First-principles data

DFT-LDA predicts that a (110) film of TaAl (~12 Å thick ({100} of the parent cubic lattice), outermost Al replaced by In) has a density of states within about 0.2 eV of the Fermi level of 0.523 states/eV per atom. DFT (PBE) predicts that a (112̄0)-oriented HfZrCN surface (R3m) (thickness t = 9.8 Å) has a mean distance to the nearest neighbour of 2.208 Å, a distance between the film's outermost nuclei of 8.139 Å and a shortest distance between two atoms of 2.135 Å. DFT (PBEsol) gives ZrNbO4 (P-4m2) a volume of 10.7 Å³/atom. r2SCAN meta-GGA predicts that a (110)-oriented zincblende Si₀.₅Ge₀.₅ surface (F4̄3m) (film thickness: 9.8 Å, termination: H) has a surface energy relative to the bulk and H2 molecules of 0.247 J/m².